zircon-type HfSiO4(100) on a cubic GeTe(110) substrate was studied in r2SCAN+rVV10 with HSE06 band edges, where its valence-band offset (HfSiO4 minus GeTe) equals -4.72 eV and its conduction-band offset (HfSiO4 minus GeTe) equals 2.29 eV.
orthorhombic RuGa2(010) on a tetragonal TeO2(101) substrate was studied in r2SCAN+rVV10 with HSE06 band edges, where its valence-band offset (RuGa2 minus TeO2) equals 2.60 eV and its conduction-band offset (RuGa2 minus TeO2) equals -0.94 eV.
Within r2SCAN+rVV10 with HSE06 band edges, cubic CeO2(111) on a rhombohedral NaHoS2(0001) substrate (remark: 4f levels left out) is found to have a valence-band offset (CeO2 minus NaHoS2) of -1.69 eV and a conduction-band offset (CeO2 minus NaHoS2) of -1.33 eV.
Within r2SCAN+rVV10 with HSE06 band edges, trigonal Tm2O2S(0001) on a cubic ZrO2(111) substrate (remark: 4f levels left out) is found to have a valence-band offset (Tm2O2S minus ZrO2) of 0.99 eV and a conduction-band offset (Tm2O2S minus ZrO2) of 0.13 eV.
Within HSE06, I-42d ZnSnP2(110) on P-4m2 InGaP2(100) [zincblende (110)] (remark: not checked against measurements) is found to have a valence-band offset (ZnSnP2 minus InGaP2) of 0.04 eV and a conduction-band offset (ZnSnP2 minus InGaP2) of -0.03 eV.
orthorhombic Cu3AsS4(010) on a hexagonal Si3N4(10-10) substrate was studied in r2SCAN+rVV10 with HSE06 band edges, where its valence-band offset (Cu3AsS4 minus Si3N4) equals 1.41 eV and its conduction-band offset (Cu3AsS4 minus Si3N4) equals -3.41 eV.
P-4m2 AlInP2(001) [zincblende (100)] on F-43m ZnSe(100), fit 2 was studied in r2SCAN+rVV10 with HSE06 band edges (remark: not checked against measurements), where its valence-band offset (AlInP2 minus ZnSe) equals -0.09 eV and its conduction-band offset (AlInP2 minus ZnSe) equals -0.24 eV.
Within r2SCAN+rVV10 with HSE06 band edges, rhombohedral LaCuO2(01-12) on a rhombohedral AgScO2(11-20) substrate is found to have a valence-band offset (LaCuO2 minus AgScO2) of 0.09 eV and a conduction-band offset (LaCuO2 minus AgScO2) of 0.39 eV.
Within HSE06, cubic AlAs(110) on a tetragonal Ga2AsP(100) [zincblende (110)] substrate, coincidence cell 3 (remark: this method missed its lab check) is found to have a valence-band offset (AlAs minus Ga2AsP) of -0.29 eV and a conduction-band offset (AlAs minus Ga2AsP) of -0.08 eV.
Within r2SCAN+rVV10, I-42d CuGaTe2(103) on I-42d CuInTe2(103), fit 2 (remark: not checked against measurements) is found to have a valence-band offset (CuGaTe2 minus CuInTe2) of 0.06 eV and a conduction-band offset (CuGaTe2 minus CuInTe2) of 0.38 eV.
C2/c SrSiO3(10-1) on P-4m2 HgCdTe2(100) [zincblende (110)] was studied in r2SCAN+rVV10 with HSE06 band edges, where its valence-band offset (SrSiO3 minus HgCdTe2) equals -3.17 eV and its conduction-band offset (SrSiO3 minus HgCdTe2) equals 2.85 eV.
tetragonal BaS3(001) on a cubic PbSe(100) substrate was studied in r2SCAN+rVV10 with HSE06 band edges, where its valence-band offset (BaS3 minus PbSe) equals -1.82 eV.
rhombohedral ZnSnF6(11-20) on a rhombohedral LiTaO3(11-20) substrate was studied in r2SCAN+rVV10 with HSE06 band edges, where its valence-band offset (ZnSnF6 minus LiTaO3) equals -2.45 eV and its conduction-band offset (ZnSnF6 minus LiTaO3) equals -1.37 eV.
Within r2SCAN+rVV10 with HSE06 band edges, cubic perovskite KMgH3(110) on a cubic Mg2Si(111) substrate is found to have a valence-band offset (KMgH3 minus Mg2Si) of -2.87 eV and a conduction-band offset (KMgH3 minus Mg2Si) of 0.21 eV.
Within r2SCAN+rVV10 with HSE06 band edges, I-42d AgAlS2(101) on Fm-3m CrN(100) is found to have a valence-band offset (AgAlS2 minus CrN) of -0.67 eV and a conduction-band offset (AgAlS2 minus CrN) of 0.90 eV.
cubic SrTiO3(100) on a MoSi2-type OsAl2(001) substrate was studied in r2SCAN+rVV10 with HSE06 band edges, where its valence-band offset (SrTiO3 minus OsAl2) equals -2.81 eV and its conduction-band offset (SrTiO3 minus OsAl2) equals -0.51 eV.